DFT results

According to PBE+D3(BJ), monoclinic TiCl₄ (space group C2/c, no. 15) has a lowest optical-branch frequency at the BZ center (negative for an imaginary mode) of 60.34 cm^-1, a direction-averaged optical dielectric constant of 3.980 and an isotropically averaged refractive index n(λ → ∞) of 1.995. According to GGA-PBEsol, rhombohedral AgHF₂ (space group R-3m, no. 166) has a calculated band gap of 1.44 eV.